- O vacancy near the amorphous Al₂O₃/β-Ga₂O₃(-201) interface, 1.9 Å into the amorphous Al2O3 from interface 2, at a site bonded to 3 Al: HSE06 hybrid DFT (remark: one site in one model; one charge is only metastable; a lower structure may be missing; this method missed its lab check; includes rebonding) vertical level above valence band of β-Ga2O3 (charge +1 to +2) 1.82 eV, structural relaxation energy after vertical charging, q = +1 to q = +2 3.43 eV, ΔQ between the relaxed geometries of charge states +2 and +1 8.5 amu^½ Å